{"formula": "aqueous conversion of [WO2F2(OH)2]²⁻ (distorted octahedral, singlet) to [WO3F2]²⁻ (trigonal bipyramidal, singlet)", "case": "mass-balanced with liquid-phase water", "xc": "ωB97M-V/SMD//B3LYP-D4 with no outer waters", "remark": "not checked against measurements", "standard Gibbs energy change (ΔG°, 25 °C) [kJ mol⁻¹]": 10.2}
{"formula": "the aqueous conversion of [CdCl(H2O)5]⁺ (octahedral, singlet) to [CdCl(H2O)4]⁺ (trigonal bipyramidal, singlet)", "case": "balanced by liquid water", "xc": "ωB97M-V/SMD//B3LYP-D4 with no outer waters", "remark": "not checked against measurements", "standard Gibbs energy change (ΔG°, 25 °C) [kJ mol⁻¹]": 2.0}
{"formula": "aqueous conversion of [CuF(OH)(H2O)3] (square pyramidal, doublet) to [CuF(OH)(H2O)2] (square planar, doublet)", "case": "mass-balanced with liquid-phase water", "xc": "LC-ωPBE-D3(BJ)/SMD//B3LYP-D4 with no outer waters", "remark": "not checked against measurements", "standard Gibbs energy change (ΔG°, 25 °C) [kJ mol⁻¹]": -5.2}
{"formula": "aqueous conversion of [SrF(OH)(H2O)6] (distorted dodecahedral, singlet) to [SrF(OH)(H2O)5] (capped trigonal prismatic, singlet)", "case": "mass-balanced with liquid-phase water", "xc": "LC-ωPBE-D3(BJ)/SMD//B3LYP-D4 with no outer waters", "remark": "not checked against measurements", "standard Gibbs energy change (ΔG°, 25 °C) [kJ mol⁻¹]": -0.3}
{"formula": "aqueous conversion of [Cu(C4H4O5)(H2O)5] (octahedral, doublet, ligand bound by 1 carboxyl O, protonated at alcohol O) to [Cu(C4H4O5)(H2O)3] (octahedral, doublet, ligand bound by 1 alcohol OH and 2 carboxyl O, protonated at coordinated alcohol O)", "case": "balanced by liquid water; ligand, in any protonation state: L-malate", "xc": "ωB97M-V/SMD//B3LYP-D4 with 12 explicit outer waters and a learned potential's vibrations", "remark": "not checked against measurements; unsure by about 10 kJ/mol", "standard Gibbs energy change (ΔG°, 25 °C) [kJ mol⁻¹]": 4.0}
{"formula": "aqueous conversion of [Co(C2H7NO)2(H2O)2]²⁺ (octahedral, quartet, ligand bound by 2 alcohol OH and 2 amine N, protonated at coordinated alcohol O ×2) to [Co(C2H7NO)2(H2O)4]²⁺ (octahedral, quartet, ligand bound by 2 amine N, protonated at alcohol O ×2)", "case": "balanced by liquid water; ligand, in any protonation state: ethanolamine", "xc": "LC-ωPBE-D3(BJ)/SMD//B3LYP-D4 with no outer waters", "remark": "not checked against measurements", "standard Gibbs energy change (ΔG°, 25 °C) [kJ mol⁻¹]": 52.6}
{"formula": "aqueous conversion of [VO(H3SiO4)(OH)(H2O)3]⁺ (distorted octahedral, singlet, ligand bound by 1 O, protonated at O ×3) to [VO(H3SiO4)(OH)(H2O)2]⁺ (square pyramidal, singlet, ligand bound by 1 O, protonated at O ×3)", "case": "balanced by liquid water; ligand, in any protonation state: silicate", "xc": "r²SCAN-D4/SMD//B3LYP-D4 with no outer waters", "remark": "not checked against measurements", "standard Gibbs energy change (ΔG°, 25 °C) [kJ mol⁻¹]": 14.2}
{"formula": "aqueous conversion of [Ga(H2NSO3)(H2O)5]²⁺ (octahedral, singlet, ligand bound by 1 sulfuryl O) to [Ga(H2NSO3)(H2O)5]²⁺ (octahedral, singlet, ligand bound by 1 amide N)", "case": "ligand, in any protonation state: sulfamate", "xc": "r²SCAN-D4/SMD//B3LYP-D4 with no outer waters", "remark": "not checked against measurements", "standard Gibbs energy change (ΔG°, 25 °C) [kJ mol⁻¹]": 4.6}